DFT results

Calculations on an In atom (neighbours O at 2.10, 2.11, 2.12, 2.15 and 2.21 Å; nearest metal Ga at 3.00 Å; 2.42 Å from the defect) at an O vacancy (charge +1; the missing O was bonded to 2 In and 2 Zn; nearest metals In at 2.1 Å, Zn at 2.4 Å, In at 2.4 Å, Zn at 2.8 Å and Zn at 3.8 Å) in amorphous InGaZnO4 with LAK on r2SCAN geometries (remark: a learned potential made the glass; it may ionize in a larger cell; this form is never the stable one in HSE06) yield a site-projected s spin magnetisation (PAW sphere) of 0.005 electrons, a p-projected spin density integrated over the atomic PAW sphere of 0.001 electrons and a d-orbital spin population in the atom's PAW sphere of 0.002 electrons.